{"compound": "orthorhombic AlAgO2", "system": "S substitutional on O (3-fold site), 1 of 16 replaced", "method": "MACE-MPA-0 (machine-learned potential)", "substitution energy [eV]": 2.74}
{"compound": "CrMo4V8 (110)", "space_group": "C2/m", "system": "film 7.6 angstroms in thickness", "method": "WC", "theoretical band gap [eV]": 0.00}